Simulation summary

r²SCAN+rVV10 with HSE06 band edges gives a film of SnSe(100) (Pnma) on CaIr2P2(10-10) a valence band offset ΔEv (positive if lower in CaIr2P2) of -0.63 eV and a conduction band offset ΔEc (positive if lower in CaIr2P2) of -0.32 eV.

r²SCAN+rVV10 with HSE06 band edges gives a film of GaAs(110) on RbLaO2(10-14) a valence band offset ΔEv (positive if lower in RbLaO2) of 1.41 eV and a conduction band offset ΔEc (positive if lower in RbLaO2) of -2.03 eV.